Simulation summary

We ran r2SCAN meta-GGA on hexagonal thallium zinc vanadium oxide TlZnVO₄ (No. 173) and found that its calculated density is 5.36 g/cm^3, its formation energy with respect to competing phases is 5 meV atom⁻¹ and its cohesive energy per atom is 4.80 eV/atom.